Calculated properties

Compound; Case; Theory; Remark; Ionization energy of occupied level 16, counted from the highest, degenerate levels grouped [eV]; Ionization energy of occupied level 17, counted from the highest, degenerate levels grouped [eV]; Ionization energy of occupied level 18, counted from the highest, degenerate levels grouped [eV]; Ionization energy of occupied level 19, counted from the highest, degenerate levels grouped [eV]; Ionization energy of occupied level 20, counted from the highest, degenerate levels grouped [eV]; Ionization energy of occupied level 21, counted from the highest, degenerate levels grouped [eV]
gaseous SiF3(OiPr); name: trifluoro(isopropoxy)silane; G0W0@ωB97X-D3(BJ)//ωB97X-D3(BJ); not checked against measurements; 20.8; 23.1; 25.5; 32.2; 37.8; 38.6